Computed values

Calculations on Au4Zn2Ga (Cmcm) with DFT (r2SCAN) yield a Bader partial charge averaged over Au sites of -0.50 e, a Bader partial charge averaged over Zn sites of 0.64 e and a Bader partial charge averaged over Ga sites of 0.70 e. With DFT (r2SCAN), we obtain for Rh12GaB6 (Im-3) a bulk modulus K of 235 GPa. With r2SCAN+U, we obtain for Na4FeSbO6 (C2) a first-neighbor distance r(Sb–O) of 2.01 Å, a first-neighbor distance r(Fe–O) of 2.06 Å and a first-neighbor distance r(Na–O) of 2.26 Å. Calculations on LaCrPoO6 (P-31c) with DFT (r2SCAN) yield a density of states effective mass for electrons of 5.5 mₑ, an effective density of states in the conduction band at 300 K of 3.2e+20 cm^-3, an E(next same-spin CB) − E(lowest CB) of 0.00 eV, an effective mass (holes) of 4.8 mₑ, a hole DOS mass m_dh of 6.0 mₑ and an effective DOS N_v (T = 300 K) of 3.7e+20 cm^-3. Calculations on Ba4Ca3 (I4/mmm) with DFT (r2SCAN) yield a first-neighbor distance r(Ba–Ca) of 4.14 Å. With r2SCAN+rVV10, we obtain for MgSe (Pmmn) a density of states effective mass for electrons of 0.24 mₑ, an effective density of states in the conduction band at 300 K of 2.9e+18 cm^-3, an energy separation to the next conduction band of 0.61 eV, an effective mass (holes) of 1.5 mₑ, a hole DOS mass m_dh of 2.9 mₑ and an effective DOS N_v (T = 300 K) of 1.2e+20 cm^-3. With r2SCAN+U, we obtain for CrPaGe2O8 (I-4m2) an abs(m_spin) on Cr (SOC) of 2.57 μB. Calculations on Pd5SnP (P4/mmm) with DFT (r2SCAN) yield a bulk resistivity times mean free path along the axis where the product is largest of 14.3 ×10⁻¹⁶ Ω m². With DFT (r2SCAN), we obtain for Pd8Sb2S (C2/m) an unscreened plasma frequency of 3.63 eV, an rms Fermi velocity ⟨v_F²⟩^(1/2) of 4.87 ×10⁵ m/s, an interconnect figure of merit ρλ of 19.1 ×10⁻¹⁶ Ω m², a lowest plasma frequency ω_p of 2.54 eV, a Drude plasma energy (maximum over directions) of 4.34 eV and a ρλ product along the best axis of 14.4 ×10⁻¹⁶ Ω m². With hybrid DFT (HSE06), we obtain for Mn2CrO6 (P-31m) a maximum absolute site-projected moment within Mn spheres of 2.59 μB and a maximum absolute site-projected moment within Cr spheres of 1.80 μB. Calculations on Ba3MnSb2O9 (P-3m1) with r2SCAN+U yield a Pugh ratio (K/G) of 1.70, a longitudinal elastic wave velocity (v_l) of 6.02 km s⁻¹, a transverse sound velocity of 3.45 km s⁻¹, an average elastic wave velocity v_m of 3.84 km s⁻¹, a T_D of 474 K and a lower limit of lattice thermal conductivity of 1.2 W m⁻¹ K⁻¹. Calculations on In3GaBi (P2_1/m) with r2SCAN+rVV10 yield a Ga-site V_zz of 4.43 ×10²¹ V/m², an electric field gradient asymmetry η at the gallium nucleus of 0.42, a Ga quadrupolar coupling constant C_Q (absolute value) of 18.3 MHz, a highest NQR transition frequency for Ga of 9.42 MHz, a Bi-site V_zz of -14.8 ×10²¹ V/m² and an electric field gradient asymmetry η at the bismuth nucleus of 0.95.